O vacancy with 2 N replacing 2 neighboring O near the a-SiO$_2$/a-InGaZnO$_4$ interface (model 2), distance from interface 2 into the amorphous InGaZnO$_4$: 0.5 Å by HISS (remark: one site in one model; a metastable level in HSE06; includes a wider rearrangement of the stack; the same calculation in HSE06 missed its lab check) → E(+1/0) − E$_V$, with E$_V$ of amorphous InGaZnO$_4$ 1.59 eV
oxygen-vacancy–sulfur complex near the interface of an amorphous Al$_2$O$_3$ film on amorphous InGaZnO$_4$, distance from interface 1 into the amorphous Al$_2$O$_3$: 0.6 Å by r²SCAN (remark: one site in one model; one charge is only metastable; the passivant doesn't stay bonded at the defect; includes a wider rearrangement of the stack; the same calculation in HSE06 missed its lab check) → E(+3/+2) − E$_V$, with E$_V$ of amorphous InGaZnO$_4$ 0.20 eV